Calculated properties

r²SCAN gives LiCrMn3O8 (P-1) a net magnetization of 0.00 μB/atom. DFT-LDA gives a sheet of TiPt2S2Se4 an electron effective mass m* of 0.87 mₑ. MACE-MPA-0 (machine-learned potential) gives LiOsPb$_2$O$_6$ (No. 225) a volume of 12.9 Å3/atom. GGA-PBEsol predicts that Mg$_4$ZnO$_5$ (No. 166) (ε_[0001] = -1%, uniaxial) has a length of lattice vector a of 2.994 Å, a c-axis lattice parameter of 36.15 Å, a density of 4.305 g/cm3, a mean nearest-neighbour (NN) spacing of 2.101 Å, a shortest O–neighbor distance in the first coordination shell of 2.089 Å and a largest O–ligand distance in the first coordination shell of 2.131 Å.